Computed values

| Formula | Symmetry | Case | Method | Remark | Result |
|---|---|---|---|---|---|
| (001)-oriented Fe3 Ga3 Mn2 surface | Pmmm, #47 | slab: large | r²SCAN | - | r²SCAN adsorption energy of H 0.176 eV |
| C3 F2 K2 O9 Pb3 | P63/mmc, #194 | - | r2SCAN+rVV10 | - | shear modulus 22 GPa; elastic modulus (E) 59 GPa |
| H48 Li1 Mn8 Na7 Sr8 | Cm, #8 | - | HSE06 | - | computed band gap Eg 2.51 eV |
| Cu1 Zr1 | Cm, #8 | - | r2SCAN+rVV10 | the magnetic order is undecided | magnetic moment per atom 0.04 μB/atom |
| C1 N7 Ti8 | Fm-3m, #225 | dilute Zr solute | r²SCAN | - | E_sol(Zr) -1.80 eV; heat of solution of zirconium at its solubility limit 0.46 eV; relaxation volume of the Zr solute 5.8 Å³ |
| LaGa2 | P6/mmm | (10-11) surface | r²SCAN | - | specific surface energy 0.99 J/m^2 |
| Ba8 O72 Si1 Te7 W16 | Cm, #8 | - | r²SCAN | - | magnetic moment per atom 0.00 μB/atom |
| zinc-blende GeSi | F-43m, #216 | - | r2SCAN+rVV10, averaged at 300 K | - | average effective mass of holes 0.25 m_e |